Calculated properties

1. amorphous HfO2 with no terminating surface groups, reaction MoCl5 → MoCl4* + Cl*, 1.19 nm² surface unit cell, gas-phase pressure of 10 Pa: transition-state theory on rev-vdW-DF2//r²SCAN+rVV10 (remark: this method missed its lab check on sticking probabilities; an upper limit; no saddle was found; one patch of a glass that a learned potential made) log10 of the reactive sticking coefficient at 250 °C 0.0
2. a-Al2O3 (7.2 OH/nm²), reaction [C4H9O3P]H* + Hf(NMe2)4 → [C4H9O3P]Hf(NMe2)3* + HNMe2 (Hf(NMe2)4 = tetrakis(dimethylamido)hafnium) at a full inhibitor layer of butylphosphonic acid (bound by BuPO3H2 + OH* → PC4H10O3* + H2O; 5.4 per nm²), less one molecule per cell,, 1.11 nm² surface unit cell, gas-phase pressure of 10 Pa: transition-state theory on ωB97M-V//r²SCAN+rVV10 (remark: not checked against measurements; an upper limit; one patch of a glass that a learned potential made; the reference layer relaxed to a lower form; the slab has a lower form; with estimated vibrations) log10 of the reactive sticking coefficient at 250 °C 0.0
3. gas-phase silylation Mo((CH3)3CN)2(N(CH3)2)2 + Si2H6 → Mo((CH3)3CN)2(N(CH3)2)(SiH3) + SiH3N(CH3)2: transition-state theory with Eckart tunneling on ωB97M-V//ωB97X-D3(BJ) (remark: not checked against measurements) decadic logarithm of the fraction of reactive collisions in the infinite-pressure limit at 100 °C -18.2, decadic logarithm of the fraction of reactive collisions in the infinite-pressure limit at 200 °C -16.0, decadic logarithm of the fraction of reactive collisions in the infinite-pressure limit at 300 °C -14.5, decadic logarithm of the fraction of reactive collisions in the infinite-pressure limit at 400 °C -13.5
4. clean TiN(100), reaction [C4H9S]* + WCl5 → Cl* + [C4H9S]WCl4 at a full inhibitor layer of butanethiol (bound by BuSH → C4H9S* + ½ H2; 5.6 per nm²), less one molecule per cell,, 1.78 nm² surface unit cell, gas-phase pressure of 10 Pa: transition-state theory on rev-vdW-DF2//r²SCAN+rVV10 (remark: not checked against measurements; from a constrained structure, not a true saddle; the reference layer relaxed to a lower form; the top may be a constrained point on the way into the layer; with estimated vibrations) log10 of the reactive sticking coefficient at 400 °C -9.4
5. gas-phase reaction MoO2Cl2 + HI → MoO2ClI + HCl: transition-state theory with Eckart tunneling on ωB97M-V//ωB97X-D3(BJ) (remark: this method missed its lab check on rates) decadic logarithm of the fraction of reactive collisions in the infinite-pressure limit at 100 °C -13.1, decadic logarithm of the fraction of reactive collisions in the infinite-pressure limit at 200 °C -11.2, decadic logarithm of the fraction of reactive collisions in the infinite-pressure limit at 300 °C -9.9, decadic logarithm of the fraction of reactive collisions in the infinite-pressure limit at 400 °C -9.0
6. AlCl3 + SiH3 → AlCl2 + SiH3Cl (abstraction, gas phase): transition-state theory with Eckart tunneling on ωB97M-V//ωB97X-D3(BJ) decadic logarithm of the fraction of reactive collisions in the infinite-pressure limit at 100 °C -8.4, decadic logarithm of the fraction of reactive collisions in the infinite-pressure limit at 200 °C -7.6, decadic logarithm of the fraction of reactive collisions in the infinite-pressure limit at 300 °C -7.0, decadic logarithm of the fraction of reactive collisions in the infinite-pressure limit at 400 °C -6.5
7. gas-phase oxidative addition Pt(acac)2 + SiH4 → PtH(SiH3)(acac)2, acac: acetylacetonate: transition-state theory with Eckart tunneling on ωB97M-V//ωB97X-D3(BJ) (remark: this method missed its lab check on rates; may be far slower at low pressure) decadic logarithm of the fraction of reactive collisions in the infinite-pressure limit at 100 °C -18.3, decadic logarithm of the fraction of reactive collisions in the infinite-pressure limit at 200 °C -15.0, decadic logarithm of the fraction of reactive collisions in the infinite-pressure limit at 300 °C -12.9, decadic logarithm of the fraction of reactive collisions in the infinite-pressure limit at 400 °C -11.4
8. the gas-phase abstraction Si(OCH3)4 + H → Si(OCH2)(OCH3)3 + H2: transition-state theory with Eckart tunneling on ωB97M-V//ωB97X-D3(BJ) decadic logarithm of the fraction of reactive collisions in the infinite-pressure limit at 100 °C -5.7, decadic logarithm of the fraction of reactive collisions in the infinite-pressure limit at 200 °C -4.9, decadic logarithm of the fraction of reactive collisions in the infinite-pressure limit at 300 °C -4.4, decadic logarithm of the fraction of reactive collisions in the infinite-pressure limit at 400 °C -4.0